At the HSE level, monoclinic Na3PdO4 (P2/c) shows a computed band gap of 0.63 eV. At the r²SCAN level, tetragonal ZrTaSi (I4/mmm) shows a formation energy of -0.76 eV/atom. According to r2SCAN+rVV10, CsMgScS3 (Cmcm) has an electron effective mass of 1.10 m_e. According to r²SCAN, Mg2Zr2Rh3 (R-3m) has a plasma frequency of 4.02 eV, a rms Fermi velocity of 4.71 ×10⁵ m/s, a resistivity times mean free path of 15.1 ×10⁻¹⁶ Ω m², a lowest plasma frequency of 3.19 eV, a highest plasma frequency of 4.38 eV and a resistivity times mean free path along best axis of 12.9 ×10⁻¹⁶ Ω m². At the r²SCAN level, tetragonal RbKZnF4 (I4mm) shows a hole mass (in the ab plane) of 0.98 m_e. At the r2SCAN+rVV10 level, monoclinic C8H6F8N4O8 (P2_1/c) shows a mean Bader basin volume (C) of 4.7 Å³, a mean Bader basin volume (H) of 4.5 Å³, a mean Bader basin volume (O) of 15.5 Å³, a mean Bader basin volume (N) of 8.9 Å³ and a mean Bader basin volume (F) of 13.6 Å³. According to r2SCAN + spin-orbit coupling, tetragonal KHgAsO4 (I-4) has a valence spin splitting of 62 meV and a conduction spin splitting of 0.00 meV. According to r2SCAN + spin-orbit coupling, orthorhombic potassium difluoroiodate (Pca2_1) has a valence spin splitting of 28 meV, a conduction spin splitting of 9 meV and a conduction spin splitting coefficient α of 0.15 eV Å. At the r²SCAN level, monoclinic Sc3Zn4Ge4 (C2/m) shows an electrons per atom (filled shells, Sc 3d) of 2.0, a band centre from the Fermi level (filled shells, Sc 3d) of -2.16 eV, an electrons per atom (filled shells, Zn 3d) of 9.9, a band centre from the Fermi level (filled shells, Zn 3d) of -8.24 eV, an electrons per atom (filled shells, Ge 4s) of 1.5 and a band centre from the Fermi level (filled shells, Ge 4s) of -9.54 eV. At the r²SCAN level, the 193Ir Mössbauer spectrum of La2Ir3AuGe4 (P-4m2) shows a mean isomer shift against Ir metal of 0.25 mm/s. At the r²SCAN level, monoclinic Rb6Ge2O7 (P2_1/c) shows an energy above hull of 0.0 meV/atom, a cohesive energy of 3.98 eV/atom and a density of 4.18 g/cm³. According to r²SCAN, YCo9Si2 (I41/amd) has a magnetisation of 1.02 T and a spin polarisation at Fermi level of -38 %. At the r2SCAN+U level, monoclinic AcAl2CrO6 (C2/c) shows an electron effective mass of 3.00 m_e. According to r²SCAN, LaZrTa3O11 (C2) has a formation energy of -3.40 eV/atom. At the r2SCAN+rVV10 level, monoclinic CsEu2I5 (P2_1/c) shows a gap slope with pressure of -111 meV/GPa, a computed gap slope with log volume of 2.30 eV, a computed least direct gap slope with log volume of 2.32 eV, a log moment slope with log volume of 0.00 and a hydrostatic bulk modulus of 20.7 GPa. At the r²SCAN level, Th2H2Se3 (Immm) shows a computed least direct gap with spin-orbit coupling of 1.28 eV.